Pt4Pd6LiAu [I4/mmm] by r²SCAN → E_form -0.14 eV/atom
CdGe2O5 [C2/c] by LDA (remark: doubtful: it includes the strain energy of another functional's geometry) → E_form -1.81 eV/atom
Sc4O2SbTe [P-6m2] by r²SCAN → E_form -1.90 eV/atom
CsKHfF6 [P312] by r²SCAN → E_form -3.67 eV/atom
RbLiHgTe [F-43m] by rMS-RPBEl → E_form -0.57 eV/atom
Ti2CuIn [P4/mmm] by r²SCAN (remark: doubtful: it includes the strain energy of another functional's geometry) → E_form -0.17 eV/atom
TaNbW3 [I4mm] by LDA → E_form -0.08 eV/atom
KDyTe2 [R-3m] by PBEsol → E_form -1.35 eV/atom
La2CN2O2 [P-3m1] by LDA → E_form -2.35 eV/atom
CaPdH6 [R-3m] by revTPSS → E_form -0.13 eV/atom
MgZn2SSe2 [Cmc21] by HSE06 → E_form -1.09 eV/atom
Ag2CuIn [F-43m] by PBEsol → E_form 0.02 eV/atom
NbNi2 [Immm] by r²SCAN → E_form -0.22 eV/atom
BaCaAg2Te2F2 [P4mm] by PET-MAD-S 1.6 (machine-learned potential) → E_form -2.14 eV/atom
Au4Zn3 [I4/mmm] by r²SCAN → E_form -0.17 eV/atom
K2Li2TiS4 [C222] by SCAN+rVV10 → E_form -1.62 eV/atom
Ge5Se4Te [I4/mmm] by LDA (remark: doubtful: it includes the strain energy of another functional's geometry) → E_form -0.19 eV/atom
Sr2Ca2Pb2P2BiSb [Cm] by r²SCAN → E_form -0.81 eV/atom
Cd2GeSiBi4 [I-4] by r²SCAN → E_form 0.17 eV/atom
AgCuAl [P-6m2] by SevenNet-0 (machine-learned potential) → E_form -0.08 eV/atom
CuCdInS3 [Cm] by SCAN (remark: doubtful: it includes the strain energy of another functional's geometry) → E_form -0.66 eV/atom
Ca4SeSF4 [Cmmm] by RPA@r2SCAN → E_form -3.38 eV/atom
CsInBr2 [R-3m] by PBEsol → E_form -1.28 eV/atom
ZrTiTe6 [Pm] by PET-MAD-S 1.6 (machine-learned potential) (remark: doubtful: it includes the strain energy of another functional's geometry) → E_form -0.70 eV/atom
WPdPt [Cmcm] by PET-OMat-S (machine-learned potential) → E_form -0.23 eV/atom
W5Ru3 [Cmmm] by r²SCAN → E_form 0.10 eV/atom
HfTaTiSi6 [P2] by HSE06 → E_form -0.54 eV/atom
Al3As2Sb [P63mc] by LDA → E_form -0.35 eV/atom
Ba2TlTaO6 [Fm-3m] by PBEsol → E_form -2.50 eV/atom
aluminum chloride (AlCl3) [R-3c] by PBEsol → E_form -1.47 eV/atom [experiment: AlCl3 (monoclinic, D0_15 type, C2/m): formation enthalpy = -705.5 kJ/mol, or -1.828 eV/atom (298 K)]
scandium phosphate (ScPO4) [Cmmm] by MACE-MPA-0 (machine-learned potential) → E_form -2.59 eV/atom
Zr2MoAg [P4/mmm] by mBEEF → E_form -0.14 eV/atom